Computed values

r2SCAN ΔSCF on r2SCAN+rVV10 geometries run on bare (0001) surface of α-Al2O3, surface Al atom (bonded to 3 O, and to O of the adsorbate; 0.3 Å above the adsorbate-free surface's top heavy atom; one of 3 alike) beside intact adsorbed Ti(OiPr)4, at a coverage of 0.73/nm² (remark: its lab check passed, but had no case like this) finished: ΔBE(Al 2p3/2) vs. the substrate peak = -0.29 eV, Al 2p3/2 CLS in the initial-state approximation, relative to the substrate peak = -0.50 eV, screening component of the substrate-referenced aluminum 2p3/2 binding-energy shift = 0.21 eV